Crystal	Case	Functional	Calculated band gap of the band structure used (negative for band overlap) [eV]
orthorhombic barium digermanide	temperature: 900, doping: 20	r2SCAN's bands with HSE06's correction to the gap (without spin-orbit coupling)	1.04